| Crystal | Symmetry | Theory | Density [g/cm³] | Energy above competing phases [meV/atom] | Cohesive energy [eV/atom] | States at Fermi level [per eV per atom] |
|---|---|---|---|---|---|---|
| Zr4TcB2As | Amm2 | r2SCAN meta-GGA | 7.37 | 163 | 6.27 | 0.27 |
| CeB2C2 | Pbam | r2SCAN meta-GGA | 5.56 | 94 | 6.74 | 0.45 |